[optB88-vdW] moncheite (PtTe2): bulk modulus = 48 GPa
[PBE+D3] GeSi2N4 (Pm), +1.6% uniaxial strain along [001]: hole mass (harmonic mean over directions) = 1.159 m_e